Calculated properties

Q: What does HSE06 give for a two-dimensional crystal of rhombohedral Sb2Se2Te in R3m, #160 (2 ML)?
A: The calculated band gap is 0.6 eV.